Computed values

Zn_Mo in A15 trimolybdenum silicide (Pm-3n, cubic) (1 out of 24) was studied in r²SCAN, where its a-axis length equals 4.884 Å, its ⟨d_NN⟩ (dopant site, 14-fold coordination) equals 2.832 Å and its volume change per atom equals -0.063 %.
Mg4AuZn3 (R-3m) was studied in r²SCAN, where its a-axis length equals 4.612 Å and its c equals 22.56 Å.
Sb substituting for Se (site 2 of 5) in Cd2Hg8S5Se5 (Cm) (10% Sb) was studied in r²SCAN, where its a-axis length equals 31.03 Å, its cell length b equals 4.262 Å, its c equals 8.499 Å, its ⟨d_NN⟩ (dopant site, 4-fold coordination) equals 2.743 Å and its volume change per atom equals 0.764 %.
P_S (site 2 of 5) in W2Nb2S5Te3 (Cm, monoclinic) (1 out of 10) was studied in r2SCAN+D3(BJ), where its a-axis length equals 26.26 Å, its cell length b equals 3.399 Å, its c equals 5.822 Å, its ⟨d_NN⟩ (dopant site, 3-fold coordination) equals 2.384 Å and its volume change per atom equals -0.169 %.
Within r2SCAN+rVV10, Sb_Pb (site 2 of 3) in ordered PbS0.75Te0.25 (Cm, monoclinic) (Sb doping level: 5%) is found to have an a-axis length of 8.711 Å, a cell length b of 8.692 Å, a c of 7.571 Å, a ⟨d_NN⟩ (dopant site, 6-fold coordination) of 2.993 Å and a volume change per atom of -0.296 %.
ZnAu3Y3Mg2 (Amm2, orthorhombic) was studied in r²SCAN, where its a-axis length equals 4.007 Å, its cell length b equals 13.10 Å, its c equals 7.508 Å, its mass per unit volume equals 8.190 g cm⁻³, its mean nearest-neighbor separation equals 2.854 Å and its smallest interatomic separation equals 2.730 Å.
Sn5Ge2Si5 (P1, triclinic) was studied in r²SCAN, where its a-axis length equals 4.208 Å, its cell length b equals 7.309 Å and its c equals 11.10 Å.
SnHf2GeO8 (Cmm2, orthorhombic) was studied in HSE06, where its a-axis length equals 6.653 Å, its cell length b equals 6.661 Å and its c equals 6.274 Å.
Within r2SCAN+D3(BJ), SnHfSe4 (P-1, triclinic) is found to have an a-axis length of 3.775 Å, a cell length b of 6.632 Å, a c of 6.648 Å, a mass per unit volume of 6.455 g cm⁻³, a mean nearest-neighbor separation of 2.679 Å and an average distance between Hf and its 6 nearest neighbours of 2.683 Å.
Sb substituting for Te in AgCd2AlTe4 (I-42m) (1 in 16) was studied in r²SCAN, where its a-axis length equals 6.436 Å, its c equals 12.71 Å, its ⟨d_NN⟩ (dopant site, 4-fold coordination) equals 2.734 Å and its volume change per atom equals -0.153 %.
Within r²SCAN, Cd_Ag (13-fold site) in Cu3Ag2 (P4/nmm, tetragonal) (1 out of 16) is found to have an a-axis length of 2.909 Å, a c of 16.39 Å, a ⟨d_NN⟩ (dopant site, 13-fold coordination) of 2.870 Å and a volume change per atom of 0.419 %.
sodium yttrium oxide (NaYO2) (C2/c, monoclinic) was studied in PBEsol, where its a-axis length equals 6.597 Å, its cell length b equals 13.13 Å and its c equals 5.908 Å.
Within r²SCAN, Mn substituting for Li (3-fold site) in Li2TiTeO6 (R3) (1 in 8) is found to have an a-axis length of 5.095 Å, a c of 13.48 Å, a ⟨d_NN⟩ (dopant site, 3-fold coordination) of 2.033 Å and a volume change per atom of 2.594 %.
Within r²SCAN, GaScY2N4 (C2/m, monoclinic) is found to have an a-axis length of 10.75 Å, a cell length b of 3.268 Å and a c of 5.794 Å.
Au_Al (site 3 of 3) in aluminium tetraoxycarbide (Al4CO4) (Cmc2_1, orthorhombic) (1 out of 24) was studied in HSE06, where its a-axis length equals 5.772 Å, its cell length b equals 8.535 Å, its c equals 9.162 Å, its ⟨d_NN⟩ (dopant site, 4-fold coordination) equals 2.152 Å and its volume change per atom equals 1.185 %.
Within r2SCAN+D3(BJ), Sb substituting for Se (site 2 of 5) in Ga4Al4Te3Se5 (P3m1) (1 in 20) is found to have an a-axis length of 3.898 Å, a c of 32.89 Å, a ⟨d_NN⟩ (dopant site, 3-fold coordination) of 2.595 Å and a volume change per atom of 0.298 %.
K2Te5 (C2/m) was studied in r²SCAN, where its a-axis length equals 11.29 Å, its cell length b equals 9.076 Å and its c equals 5.822 Å.
CuHf3C (Cmcm, orthorhombic) was studied in r²SCAN, where its a-axis length equals 3.317 Å, its cell length b equals 11.21 Å, its c equals 8.816 Å, its mass per unit volume equals 12.38 g cm⁻³, its mean nearest-neighbor separation equals 2.360 Å and its smallest interatomic separation equals 2.265 Å.
Within r²SCAN, Y8Ge3TeSe4 (R-3m, rhombohedral) is found to have an a-axis length of 8.329 Å and a c of 20.35 Å.
In2AlN3 (Cm) was studied in r²SCAN, where its a-axis length equals 12.40 Å, its cell length b equals 3.382 Å, its c equals 8.133 Å and its β (conventional cell) equals 104.8 deg.
When TaS2 (P-3m1) is measured, a = 3.36, c = 5.9 Å (octahedral coordination). 1T-tantalum disulphide was studied in r2SCAN+D3(BJ), where its a-axis length equals 3.363 Å and its c equals 5.925 Å.
NaAg2InCl6 (R3) was studied in r²SCAN, where its a-axis length equals 6.809 Å and its c equals 18.15 Å.
Ti_Ta (site 3 of 3) in Mo3Ta5 (C2/m, monoclinic) (1 out of 15) was studied in r²SCAN, where its a-axis length equals 10.28 Å, its cell length b equals 3.217 Å, its c equals 9.253 Å, its ⟨d_NN⟩ (dopant site, 14-fold coordination) equals 2.987 Å and its volume change per atom equals -0.299 %.
Within r²SCAN, Re substituting for Mg in chalcopyrite MgSiP2 (I-42d) (1 in 16) is found to have an a-axis length of 5.675 Å, a c of 10.30 Å, a ⟨d_NN⟩ (dopant site, 4-fold coordination) of 2.325 Å and a volume change per atom of -0.606 %.
Within PBEsol, BiCuCa (Pnma, orthorhombic) is found to have an a-axis length of 7.602 Å, a cell length b of 4.616 Å and a c of 7.875 Å.
N_O (site 2 of 2) in a sheet of dichlorodioxomolybdenum(VI) (MoO2Cl2) (N doping level: 25%) was studied in r²SCAN, where its a-axis length equals 4.019 Å, its cell length b equals 7.666 Å, its distance between the outermost atomic planes equals 4.507 Å, its average distance from the dopant site to its nearest neighbor equals 1.741 Å and its per-atom area change ΔA/A_0 equals 0.353 %.
Within r²SCAN, W_Sc (12-fold site) in In3PdSc4 (P4/mmm, tetragonal) (W doping level: 6.25%) is found to have an a-axis length of 3.258 Å, a c of 15.77 Å, a ⟨d_NN⟩ (dopant site, 12-fold coordination) of 3.092 Å and a volume change per atom of -1.607 %.
Ti_Bi in BiLuO3 (Pnma, orthorhombic) (Ti doping level: 12.5%) was studied in HSE06, where its a-axis length equals 6.044 Å, its cell length b equals 8.236 Å, its c equals 5.728 Å, its ⟨d_NN⟩ (dopant site, 3-fold coordination) equals 1.840 Å and its volume change per atom equals -1.433 %.
Within HSE06, ZnCa2O3 (Immm, orthorhombic) is found to have an a-axis length of 3.253 Å, a cell length b of 4.704 Å, a c of 9.722 Å, a mass per unit volume of 4.321 g cm⁻³, a mean nearest-neighbor separation of 2.243 Å and a smallest interatomic separation of 2.205 Å.
MoFe4Pt (F-43m) was studied in r²SCAN (remark: doubtful), where its a-axis length equals 6.745 Å.
Within r²SCAN, PdRh7 (Fm-3m, cubic) is found to have an a-axis length of 7.635 Å.
Within PBEsol, Hf_Np in fluorite-type neptunium dihydride (1 out of 16) (remark: not the ground state) is found to have an a-axis length of 5.114 Å, a ⟨d_NN⟩ (dopant site, 8-fold coordination) of 2.044 Å and a volume change per atom of -1.914 %.